DFT results

| Crystal | Symmetry | Theory | Bulk modulus B [GPa] |
|---|---|---|---|
| KAuCdTe$_{2}$ (potassium gold cadmium telluride) | #13 | DFT-r2SCAN | 17 |